Computed values

K₂LiPu₃O₁₂ in R3̄m, #166 was studied in r2SCAN, where its formation energy from the elements equals -2.33 eV/atom.
Within r2SCAN+U+rVV10, LiFe2Br8 in P-1 is found to have a formation energy from the elements of -0.70 eV/atom.